First-principles data

## α-cristobalite SiO2(101) with 2.4 OSiMe3 and 2.4 OH per nm², Cl atom (bonded to Ta; Cl-Ta 2.26 Å) of intact adsorbed TaCl5, coverage 0.61 per nm²
HSE06 ΔSCF on r2SCAN+rVV10 geometries results
remark: not checked against measurements; one of several forms of this termination
Cl 2p3/2 binding energy shift vs. Ta-bonded Cl in gaseous TaCl5 (Cl–Ta bond length 2.27 Å): -1.58 eV

## clean (110) surface of NiAl, Cl atom (bonded to Al and 2 Ni of the surface) of reacted PCl3 (split into P (on Al and Ni) and 3 × Cl (on Al and Ni)), θ = 1.08 nm⁻²
r2SCAN ΔSCF on r2SCAN+rVV10 geometries results
remark: not checked against measurements; other products may be lower
Cl 2p3/2 binding energy shift relative to Cl bonded to P in gas-phase PCl3 (work function of the adsorbate-free surface added): -2.63 eV
initial-state contribution to the Cl 2p3/2 core-level shift relative to Cl bonded to P in gas-phase PCl3, with the work function of the adsorbate-free surface added: 0.27 eV
Cl 2p3/2 core-level shift minus its initial-state part, both relative to Cl bonded to P in gas-phase PCl3 and with the adsorbate-free surface work function added: -2.90 eV

## bare Si(100), with buckled dimers (p(2×2)), Cl atom (bonded to Si, and to Si of the surface) of intact adsorbed Si2Cl6, coverage 0.85 per nm²
PBEsol ΔSCF on r2SCAN+rVV10 geometries results
remark: not checked against measurements; at best metastable, as a reacted form is lower
Cl 2p3/2 core-electron binding energy shift (ΔCEBE) relative to Cl bound to Si in an isolated Si2Cl6 molecule: -1.50 eV

## hydroxylated (-111) surface of monoclinic HfO2 with 2.3 terminal and 2.3 bridging OH groups per nm², Cl atom (in Cl2Hf; bonded to Hf, and to Hf of the surface) of the adsorbed product of the step O-H* + O-HfCl3* → (O)2HfCl2* + HCl (earlier: HfCl4 binds at O-H and loses Cl as HCl), θ = 0.76 nm⁻²
r2SCAN ΔSCF on r2SCAN+rVV10 geometries results
remark: not checked against measurements; the product may have lower forms
Cl 2p3/2 core-electron binding energy shift (ΔCEBE) relative to Cl bound to Hf in an isolated HfCl4 molecule: -1.50 eV
initial-state contribution to the chlorine 2p3/2 chemical shift from chlorine bonded to hafnium in HfCl4 vapour: -0.41 eV
screening contribution to the Cl 2p3/2 binding energy shift with respect to Cl bound to Hf in gaseous HfCl4: -1.09 eV

## bare Ru(0001), Cl atom (bonded to 3 Ru of the surface) of reacted SiCl2 (split into ClSi (on Ru) and Cl (on Ru)), coverage 0.99 per nm²
RPBE ΔSCF on r2SCAN+rVV10 geometries results
remark: not checked against measurements; other products may be lower
Cl 2p3/2 binding energy shift relative to Cl bonded to Si in gas-phase SiCl2 (work function of the adsorbate-free surface added): -2.32 eV

## clean Ir(111) surface, Cl atom (in Cl3Si; bonded to Si, and to Ir of the surface) of reacted Si2Cl6 (split into Cl2Si (on Ir), Cl3Si (on Ir) and Cl (on Ir)), θ = 0.98 nm⁻²
RPBE ΔSCF on r2SCAN+rVV10 geometries results
remark: not checked against measurements; other products may be lower
Cl 2p3/2 binding energy shift relative to Cl bonded to Si in gas-phase Si2Cl6 (work function of the adsorbate-free surface added): -2.14 eV

## hydroxylated (0001) surface of α-Al2O3 with a bridging OH density of 15.3 nm⁻², Cl atom (in C3H7Cl2Si; bonded to Si; accepting an H bond from O; one of 2 alike) of the adsorbed product of the step O-H* + Si(nPr)Cl3 → O-Si(nPr)Cl2* + HCl, θ = 0.73 nm⁻²
HSE06 ΔSCF on r2SCAN+rVV10 geometries results
remark: not checked against measurements; the product may have lower forms
core-level Cl 2p3/2 binding-energy shift (relative to Cl bonded to Si in gaseous Si(nPr)Cl3): -2.24 eV

## bare NiSi (010) substrate (Pnma axes, b < a, c), Cl atom (bonded to Mo, and to Ni of the surface) of intact adsorbed MoCl5, θ = 0.89 nm⁻²
RPBE ΔSCF on r2SCAN+rVV10 geometries results
remark: not checked against measurements; the thin slab distorts; the surface is metastable, as it has a lower form; partly dissociated, with a bond stretched by over 18%; at best metastable, as a reacted form is lower
Cl 2p3/2 binding energy shift relative to Cl bonded to H in gas-phase HCl (work function of the adsorbate-free surface added): -4.44 eV

## bare, unpassivated (101) surface of the anatase polymorph of TiO2, Cl atom (in Cl3Hf; bonded to Hf) of the adsorbed product of the step HfCl4 → HfCl3* + Cl*, θ = 0.86 nm⁻²
r2SCAN ΔSCF on r2SCAN+rVV10 geometries results
remark: not checked against measurements; the product may have lower forms
Cl 2p3/2 core-electron binding energy shift (ΔCEBE) relative to Cl bound to Hf in an isolated HfCl4 molecule: -2.39 eV
initial-state contribution to the chlorine 2p3/2 chemical shift from chlorine bonded to hafnium in HfCl4 vapour: -1.11 eV
screening contribution to the Cl 2p3/2 binding energy shift with respect to Cl bound to Hf in gaseous HfCl4: -1.28 eV

## clean Mo(110) surface, Cl atom (in Cl2Mo; bonded to Mo, and to Mo of the surface) of the adsorbed product of the step MoCl3* → MoCl2* + Cl* (earlier: MoCl5 dissociates at its bond to Cl, then the fragment gives Cl to the face), θ = 0.89 nm⁻²
r2SCAN ΔSCF on r2SCAN+rVV10 geometries results
remark: not checked against measurements; the product may have lower forms
Cl 2p3/2 binding energy shift relative to Cl bonded to H in gas-phase HCl (work function of the adsorbate-free surface added): -3.91 eV
initial-state contribution to the Cl 2p3/2 core-level shift relative to Cl bonded to H in gas-phase HCl, with the work function of the adsorbate-free surface added: 0.25 eV
Cl 2p3/2 core-level shift minus its initial-state part, both relative to Cl bonded to H in gas-phase HCl and with the adsorbate-free surface work function added: -4.16 eV

## Si0.5Ge0.5(100)-(2×1):H with one H per dimer atom, Cl atom (in Cl3Hf; bonded to Hf; one of 3 alike) of the adsorbed product of the step Si-H* + HfCl4 → Si-HfCl3* + HCl, θ = 0.82 nm⁻²
PBEsol ΔSCF on r2SCAN+rVV10 geometries results
remark: not checked against measurements; one random arrangement of the alloy; the product may have lower forms
Cl 2p3/2 core-electron binding energy shift (ΔCEBE) relative to Cl bound to Hf in an isolated HfCl4 molecule: -1.86 eV

## amorphous InGaZnO4 with 6.9 OH per nm², Cl atom (bonded to Ti, and to In of the surface) of intact adsorbed TiCl4, coverage 0.86 per nm²
r2SCAN ΔSCF on r2SCAN+rVV10 geometries results
remark: not checked against measurements; one small patch, and a learned potential made the glass; the surface is metastable, as it has a lower form; a bond of the surface opens
Cl 2p3/2 core-electron binding energy shift (ΔCEBE) relative to Cl bound to Ti in an isolated TiCl4 molecule: -2.10 eV
initial-state contribution to the chlorine 2p3/2 chemical shift from chlorine bonded to titanium in TiCl4 vapour: -1.04 eV
screening contribution to the Cl 2p3/2 binding energy shift with respect to Cl bound to Ti in gaseous TiCl4: -1.06 eV

## clean (110) surface of RuAl, Cl atom (bonded to Si) of intact adsorbed SiHCl3, θ = 1.00 nm⁻²
r2SCAN ΔSCF on r2SCAN+rVV10 geometries results
remark: not checked against measurements; at best metastable, as a reacted form is lower; the hole is probably overscreened in this small cell; a charge-transfer final state, so the main line may lie higher
Cl 2p3/2 binding energy shift relative to Cl bonded to Si in gas-phase SiHCl3 (work function of the adsorbate-free surface added): -1.04 eV
Cl 2p3/2 core-level shift minus its initial-state part, both relative to Cl bonded to Si in gas-phase SiHCl3 and with the adsorbate-free surface work function added: -1.86 eV

## clean W(110) surface, Cl atom (in Cl3Mo; bonded to Mo, and to 2 W of the surface) of the adsorbed product of the step MoCl4* → MoCl3* + Cl* (earlier: MoCl5 dissociates at its bond to Cl), θ = 0.88 nm⁻²
r2SCAN ΔSCF on r2SCAN+rVV10 geometries results
remark: not checked against measurements; the product may have lower forms
Cl 2p3/2 binding energy shift relative to Cl bonded to H in gas-phase HCl (work function of the adsorbate-free surface added): -3.60 eV
initial-state contribution to the Cl 2p3/2 core-level shift relative to Cl bonded to H in gas-phase HCl, with the work function of the adsorbate-free surface added: 0.85 eV
Cl 2p3/2 core-level shift minus its initial-state part, both relative to Cl bonded to H in gas-phase HCl and with the adsorbate-free surface work function added: -4.45 eV

## β-Si3N4(0001) with 6.0 NH2 and 6.0 NH per nm², Cl atom (in Cl3Hf; bonded to Hf) of the adsorbed product of the step N-H* + HfCl4 → N-HfCl3* + HCl, coverage 0.67 per nm²
r2SCAN ΔSCF on r2SCAN+rVV10 geometries results
remark: not checked against measurements; the product may have lower forms
Cl 2p3/2 core-electron binding energy shift (ΔCEBE) relative to Cl bound to Hf in an isolated HfCl4 molecule: -4.00 eV
initial-state contribution to the chlorine 2p3/2 chemical shift from chlorine bonded to hafnium in HfCl4 vapour: -2.87 eV
screening contribution to the Cl 2p3/2 binding energy shift with respect to Cl bound to Hf in gaseous HfCl4: -1.13 eV

## bare C54-TiSi2(001), Cl atom (bonded to Ti of the surface) of reacted ClF3 (split into Cl (on Ti) and 3 × F (on Ti)), coverage 0.64 per nm²
r2SCAN ΔSCF on r2SCAN+rVV10 geometries results
remark: not checked against measurements; the thin slab distorts; the surface is metastable, as it has a lower form; other products may be lower
ΔE_B(Cl 2p3/2) relative to Cl bound to 3 F in ClF3(g), with the adsorbate-free work function φ added to the Fermi-referenced E_B: -11.05 eV
initial-state Cl 2p3/2 binding energy shift (vs. Cl bound to 3 F in gaseous ClF3, work function of the adsorbate-free surface added): -7.49 eV
core-hole screening part of ΔE_B(Cl 2p3/2) relative to Cl coordinated by 3 F in ClF3(g), with the adsorbate-free work function Φ added: -3.56 eV